Calculated properties

Crystal & Space group & Method & Result \\
\hline
Na2CeMgS4 & P2/m & r²SCAN & calculated band gap 1.36 eV \\
ScPd₂Zn & Fm3̄m, cubic & r²SCAN & colour CIELAB (L*) 69; colour CIELAB (a*) 1; colour CIELAB (b*) 6; colour CIELAB (C*) 6 \\
Ca3Zn2Ga2 & Pbcm & r²SCAN & volume 23.4 Å³ per atom \\
ordered Ba₀.₈Sr₀.₂Zn & P4/mmm, tetragonal & r²SCAN & states at the Fermi level 0.70 per eV per atom \\
ZrRhCu & Imm2, orthorhombic & r²SCAN & energy of formation -0.52 eV per atom \\
Sc₃GaO₆ & Cmc2₁, orthorhombic & r²SCAN & elastic constant (C11) 347 GPa; elastic constant (C12) 79.5 GPa; elastic constant (C13) 98.0 GPa; elastic constant (C22) 292 GPa; elastic constant (C23) 91.4 GPa; elastic constant (C33) 400 GPa \\
ZrNi6Si4 & P-6m2 & r²SCAN & electrons per atom (filled shells, Zr 4d) 3.2; band centre from the Fermi level (filled shells, Zr 4d) -2.88 eV; electrons per atom (filled shells, Ni 3d) 8.9; band centre from the Fermi level (filled shells, Ni 3d) -2.61 eV; electrons per atom (filled shells, Si 3p) 3.1; band centre from the Fermi level (filled shells, Si 3p) -4.61 eV \\
CuAl2Cr3S8 & R3m & r²SCAN & bulk over shear modulus 1.97; longitudinal sound speed 6.77 km/s; transverse sound speed 3.73 km/s; mean sound speed 4.15 km/s; Debye temperature 476 K; minimum lattice thermal conductivity 1.2 W/(m K) \\
Rb₂BiCu₃F₁₂ & R3̄m, rhombohedral & r²SCAN & calculated band gap 0.00 eV \\
MnNi₂Pd₈ & C2/m, monoclinic & r²SCAN & states at the Fermi level 0.76 per eV per atom \\
V₂CrMn & P4/mmm, tetragonal & r²SCAN & density 6.82 g/cm³ \\
Ca2PdScO6 & P21/c & HSE06 & calculated band gap 0.21 eV \\